TcMnLu₂O₆ (P2₁/c)
functional: r2SCAN+U
volume: 11.6 Å³ per atom

BaLi₃F₅ (R3m)
functional: r2SCAN meta-GGA
density: 4.08 g/cm³
energy above competing phases: 61 meV/atom
cohesive energy: 4.70 eV/atom

CaCr2O4 (Pmmn)
functional: r2SCAN+U
density: 4.22 g/cm³
energy above competing phases: 9 meV/atom
measured: CaCr2O4 (phase not stated): density = 4.8 g/cm³ (pycnometry)

GdLaCl₆ (P-1)
functional: r2SCAN meta-GGA
largest atomic moment: 6.98 μB
magnetisation: 0.40 T
lead of parallel spins over the best other order: 0.0 meV per magnetic atom

Ga₂PbBaS₆ (P1)
functional: r2SCAN meta-GGA
density: 4.42 g/cm³
energy above competing phases: 129 meV/atom
cohesive energy: 3.81 eV/atom

VAuAl (P63/mmc)
functional: r2SCAN meta-GGA
magnetic moment: 0.00 μB per atom

YMn2ReO6 (P21)
functional: r2SCAN meta-GGA
magnetic moment: 0.00 μB per atom

ZrFe₄N₅ (R3m)
functional: r2SCAN meta-GGA
calculated band gap: 0.12 eV

Mg₂Tb₂Sr (I4/mmm)
functional: DFT (PBE)
volume: 31.7 Å³ per atom

Cr₃Rb₂S₄ (Cm)
functional: r2SCAN+rVV10
formation energy: -1.08 eV per atom

Al₄Pt₄Sm₃ (Immm)
functional: DFT (PBE)
volume: 19.8 Å³ per atom

dicalcium plumbide (Fm-3m), temperature: 300, doping: 20
functional: r2SCAN meta-GGA
conductivity mass with 10²⁰ electrons per cm³ at 300 K: 0.50 mₑ
complexity factor with 10²⁰ electrons per cm³ at 300 K: 2.5
peak power factor with electrons at 300 K for 10 fs along the best axis: 7.5 μW/(cm K²)
conductivity mass with 10²⁰ holes per cm³ at 300 K: 1.00 mₑ
complexity factor with 10²⁰ holes per cm³ at 300 K: 4.5
peak power factor with holes at 300 K for 10 fs along the best axis: 19.2 μW/(cm K²)